[vdW-DF-cx] diantimony tritelluride (space group R-3m), two-dimensional crystal, 1L: electron affinity = 4.15 eV
[PW91] zinc blende SiGe(110) surface, slab thickness 5.9 Å, H-passivated: electron affinity = 3.23 eV
[PBE+D3] CuGaS2 (space group Pmn21), (100) surface, 7.5 Å film: electron affinity = 4.11 eV
[PBE+D3(BJ)] In3AsSb2(010) surface (space group Imm2), 20.3-Å-thick slab: electron affinity = 4.43 eV
[WC] zinc blende cadmium monosulfide(110) surface (space group F-43m), 12.4-Å-thick slab: electron affinity = 4.30 eV; vs lab value: CdS (P63mc): electron affinity 4.5 eV (n-type)
[PBEsol] scheelite zirconium orthogermanate(001) surface, 7.9-Å-thick slab: electron affinity = 3.59 eV
[PBE] 1T-HfSe2 (space group P-3m1), sheet, 4 layers: electron affinity = 5.06 eV
[PBE] Sc2TiSiO7 (space group Cm), (010) surface, 13.1 Å film: electron affinity = 2.55 eV
[MS2] cubic aluminium nitride(110) surface (space group F-43m), 9.3-Å-thick slab: electron affinity = 2.80 eV; vs lab value: AlN (wurtzite, P63mc): electron affinity 1.9 eV (298 K)
[r²SCAN+D3(BJ)] Mg3BrCl5, two-dimensional crystal: electron affinity = 1.59 eV
[PBE] α-germanium(II) telluride(11-20) surface (space group R3m), 8.4-Å-thick slab: electron affinity = 4.06 eV; vs lab value: GeTe (R3m): electron affinity 4.2 eV (2e+20 carriers per cm³, from Al-Al2O3-GeTe junction, tunnelling)
[revPBE] titanium(IV) oxide-II(010) surface (space group Pbcn), 11.0-Å-thick slab: electron affinity = 4.26 eV; vs lab value: TiO2 (phase not stated): electron affinity 4 eV